DFT results

Calculations on the band of the Mo-S stretch of SH bonded to Mo (mixed with the Mo-Cl stretch of Cl bonded to Mo; one mode per cell) at the reacting site after the step O-MoCl4* + H2S → O-MoCl3(SH)* + HCl (earlier: MoCl5 binds at O-H and loses Cl as HCl) on α-cristobalite SiO₂(101) surface with 4.9 single silanol groups per nm² (1.6 nm² cell) with GGA-PBEsol (remark: the product may have lower forms) yield a mean length of the stretching bonds of 2.270 Å.